crystal	space group	case	observed	method	remark	result
hexagonal TaAl(10$\bar{1}$0) slab	P6$_{3}$/mmc	thickness t = 12.6 Å	-	PBEsol	-	surface formation energy 2.14 J/m^2
tetragonal MgPt$_{8}$	I4/mmm	-	-	r²SCAN	-	calculated band gap 0.00 eV
monoclinic ZnMoO$_{4}$	-	-	band gap 3.22 eV (wolframite)	HSE06	-	calculated widest gap in the density of states around E$_{F}$ 3.722 eV; calculated highest occupied to lowest unoccupied eigenvalue gap 3.722 eV
monoclinic ZrSnTe$_{4}$	P2/m	free-standing 2D crystal, N = 2 layers	-	r²SCAN+D3(BJ)	-	cleavage energy 0.32 J/m^2
Mg2C	Fm-3m	Se substituting for C, 1 in 16	-	mBEEF	doubtful: the moment doesn't fit the electron count, so bands are partly filled on this k-mesh	total spin magnetic moment of the cell 0.889 Bohr magnetons; maximum local spin moment 0.011 Bohr magnetons
tetragonal Pt$_{4}$Pd$_{5}$Zn$_{4}$(110) slab	I4/m	thickness t = 20.5 Å	-	PBEsol	-	vacuum work function 5.03 eV
Rh3Zn2Al	Cmmm	neutral Al vacancy, 36-atom cell	-	PBEsol	-	electronic DOS in a window of about ±0.4 eV centered on the Fermi energy 0.655 states/eV per atom
NiFe	-	(110)-oriented film, approximately 9 Å thick, {100} in cubic notation, with copper replacing the outermost iron	-	PBEsol	-	net spin moment 1.08 μB/atom
cubic PtGaGe	F$\bar{4}$3m	-	-	SCAN+rVV10	-	electronic DOS in a window of about ±0.4 eV centered on the Fermi energy 0.295 states/eV per atom
tetragonal SrPt$_{2}$Cd$_{4}$	P4$_{2}$/mnm	neutral Sr-site vacancy, 28 atoms/cell	-	r²SCAN+SOC	-	electronic DOS in a window of about ±0.4 eV centered on the Fermi energy 0.367 states/eV per atom
rhombohedral CoPt$_{2}$Cu(11$\bar{2}$0) slab	R$\bar{3}$m	thickness t = 13.4 Å	-	r²SCAN	-	surface formation energy 2.02 J/m^2
WInO4	Cmmm	(010) surface, 14.1 Å film	-	r²SCAN	-	electronic DOS in a window of about ±0.2 eV centered on the Fermi energy 0.479 states/eV per atom
rock-salt CdS	-	Cd-site Sb, x_Sb = 25%	-	HSE06	doubtful	total spin magnetic moment of the cell 0.000 Bohr magnetons; maximum local spin moment 0.000 Bohr magnetons
monoclinic Hf$_{2}$Sn$_{2}$Ge$_{4}$SO$_{15}$	Cm	middle dopant pair	-	HSE12+SOC	doubtful: it includes the strain energy of another functional's geometry	pair interaction energy E$_{int}$ (negative values indicate attraction) -0.359 eV
Sr$_{2}$CaI$_{6}$	-	neutral I-site vacancy (next to 3 Sr) in a sheet, 45-atom cell, chemical potentials of the pure elements	-	MACE-MPA-0 (machine-learned potential)	-	formation energy E$_{f}$ 3.13 eV
monoclinic Cd$_{4}$SeS$_{2}$Te	Cm	-	-	HSE06@PBE	-	calculated band gap 1.17 eV